r²SCAN run on AuAl (P21/m), interstitial N, cell with β = 92° (remark: not checked against measurements; a lower pair with a displaced host atom isn't counted) finished: formation energy relative to the most stable N site in the extreme Au-rich limit, where a native defect has zero formation energy = 0.83 eV, formation energy relative to the most stable N site in the extreme Al-rich limit, where a native defect has zero formation energy = 1.79 eV, ΔE_f relative to the most stable N site (midpoint chemical potentials) = 1.31 eV
r²SCAN run on NiAl (nickel monoaluminide) (Pm3̄m), off-center N on the Ni site (remark: not checked against measurements) finished: formation energy relative to the most stable N site in the extreme Ni-rich limit, where a native defect has zero formation energy = 0.04 eV
PBEsol run on CuAl (C2/m), Nᵢ–Va_Al pair, vacancy on the 4i Al site whose nearest neighbor is Cu at 2.43 Å, cell with β = 125° (remark: not checked against measurements; a lower pair with a displaced host atom isn't counted; probably only metastable against splitting into two defects) finished: formation energy relative to the most stable N site in the extreme Cu-rich limit, where a native defect has zero formation energy = 0.93 eV, formation energy relative to the most stable N site in the extreme Al-rich limit, where a native defect has zero formation energy = 1.86 eV, ΔE_f relative to the most stable N site (midpoint chemical potentials) = 1.40 eV